At the PBEsol on rescaled r2SCAN geometries level, the C-F pair, with C interstitial and F substituting off-center for Ir, in Ir (Fm-3m, #225) (108-atom host supercell) (remark: not checked against measurements; may include binding to the vacancy beside F; the interaction reaches far, so further shells and periodic images may matter; only an order of magnitude, with no vibrational entropy) shows a log10 of the equilibrium association constant K = [XY]/([X][Y]) in dilute solution at 100 °C (pair and free-solute concentrations per host atom) of 19.8 and a log10 of the equilibrium association constant K = [XY]/([X][Y]) in dilute solution at 400 °C (pair and free-solute concentrations per host atom) of 10.9.

According to RPBE//rev-vdW-DF2, Hf(NH3)F(ads) → HfF(ads) + NH3(ads) on mixed-terminated (Hf/N) HfN(100) (remark: this method puts whole depositions too far uphill) has a surface reaction energy ΔE, each adsorbate in its own cell of -0.07 eV.

According to r2SCAN on r2SCAN+rVV10 geometries, a Si atom (bonded to 2 Cl and Si, and to 2 O of the surface) of intact adsorbed Si2Cl6 on hydroxylated m-ZrO2(-111) slab with 4.5 bridge-bonded OH per nm² of surface (coverage 0.75 × 10¹⁴ cm⁻²) (remark: partly dissociated, with a bond stretched by over 18%; a bond of the surface opens) has a Bader atomic charge q(Si) in the electronic ground state of 2.53 e, a Si Bader charge (core-hole state, incl. hole charge) of 1.73 e and an adsorbate Bader electron gain in the core-hole state (overstates charge transfer) of 0.40.

According to HSE06, a Mn substitutional on Hf in hafnon (HfSiO4) (charge -1, spin 2, about C2v symmetry, nucleus: O with 1 Si at 1.61 Å, 1 Hf at 2.07 Å and 1 Mn at 2.22 Å, 2.22 Å from the atom with the most spin, mean of 2 alike) has an a_iso(¹⁷O) of -8.60 MHz, an A_dip(¹⁷O) (A∥ = A_iso + 2A_dip) of -1.94 MHz, a ¹⁷O CQ of -3.01 MHz, an asymmetry parameter η of 0.71, a ∫(ρ↑ − ρ↓) dV over the atom's Voronoi cell of 0.040 electrons and a s-projected spin magnetization within the atom's PAW sphere of 0.004 electrons.

At the r2SCAN level, an O atom (bonded to 2 Ga and 1 Zn; 3.84 Å from the defect) at an O vacancy with one H 4.1 Å away (charge -1; as H on metal; the missing O was bonded to 2 Ga and 1 Zn; the metals nearest to the vacant site are Zn at 1.3 Å, Ga at 1.4 Å, Ga at 2.5 Å, Ga at 3.3 Å and Ga at 3.7 Å) in gallium zinc oxide (amorphous, 2 Ga per 1 Zn) (remark: not checked against measurements; a learned potential made the glass; metals trap two of the electrons; includes a lasting rearrangement of the glass; without the cell's charged background, about 0.2 eV higher per unit of positive charge; with the core hole its sign may differ) shows an O 1s binding energy shift in the initial-state approximation, relative to the O mean in the pristine film of 0.23 eV and an O 1s binding energy shift in the initial-state approximation, relative to the same atom without the defect of 0.10 eV.

At the r2SCAN+rVV10 level, the band of the rock of CH3 bonded to N (the 2nd highest in wavenumber of 4 such; one mode per cell) at the reacting site after the step SiMe3(NMe2) → SiMe3* + NMe2* on bare aluminum (111) substrate (1.1 nm² supercell) (remark: such values missed their lab check in r2SCAN+rVV10; the product may have lower forms) shows a harmonic vibrational wavenumber ν̃ of 1136 cm^-1 and a harmonic frequency of the deuterated isotopologue (D replacing H) of 909 cm^-1.

According to PBEsol, B diffusion along the Σ11 (113)[1-10] symmetric tilt grain boundary in bcc Mo (remark: the same calculation in r2SCAN missed its lab check) has a barrier to interstitial diffusion of B along [1-10] of 2.06 eV and a barrier to interstitial diffusion of B along [33-2] of 3.91 eV.

According to LAK on r2SCAN geometries, Br-doped InGaZnO4 (R3m, 6.25% of O sites substituted, 3.1×10²¹ cm⁻³) (Ga and Zn in different layers, q = 0 dopant with periodic images, nearest neighbors 1 Ga and 3 Zn, r2SCAN lattice of the undoped host, site point group 3m, no SOC) (remark: not checked against measurements; the structure may be peculiar to so small a cell) has a doping-induced valence band edge shift (aligned at the host cores) of -0.399 eV, a remaining spectral weight at the top of the valence band of 69 %, a Br character of the VBM of 9.2 %, a doping-induced conduction band edge shift (aligned at the host cores) of -0.120 eV, an unfolded weight at the conduction band edge Ec of 89 % and a percentage contribution of bromine to the conduction band minimum (CBM) of 1.5 %.

At the ωB97M-V//ωB97X-D3(BJ) level, the product complex of the gas-phase abstraction Co(tmeda)Cl2 + OH → Co(CH3N(CH2)CH2CH2N(CH3)CH3)Cl2 + H2O (triplet; tmeda: tetramethylethylenediamine) (remark: not checked against measurements; spin-contaminated) shows an enthalpy at 298 K with respect to the infinitely separated reactants of -174.7 kJ/mol.

At the LDA on r2SCAN+rVV10 geometries level, a wurtzite-phase Al0.67Sc0.33N (0001) layer between two grounded Ti-terminated TiN (111) contacts (8 cation planes thick, ordered alloy with zigzag chains of the rarer cation, rock-salt TiN strained to fit the film, abrupt single-domain model, with Hf in place of all the outermost cations at its top interface, at the bottom electrode) (remark: the same calculation in r2SCAN+rVV10 missed its lab check; the electrode is strained by up to 5.6%; includes any change in the interface's bonding) shows a Φn(P away from electrode) − Φn(P toward electrode) of -1.16 eV.

At the HSE06 ΔSCF on r2SCAN geometries level, an O atom (neighbours Ga at 1.88 Å (which has 4 O), Ga at 1.95 Å (5 O), In at 2.09 Å (5 O)) in amorphous In-Ga oxide (In:Ga = 1:1) (defect-free, quenched sample 5) (remark: not checked against measurements; a learned potential made the glass) shows an O 1s core-level binding energy shift relative to the O average in the defect-free film of 0.59 eV.

According to rev-vdW-DF2//r2SCAN+rVV10, Ru(EtCp)2 adsorbed on hydroxylated bixbyite In2O3(111), with 3.4 bridging OH per nm² (0.56 intact molecules per nm²) (remark: not checked against measurements) has an adsorption energy, defined as E(adsorbate/surface) − E(surface) − E(free adsorbate) of -0.95 eV.